Calculated properties

Pb3Sb4O13 [R3m]; r2SCAN; net moment: 0.0 μB/atom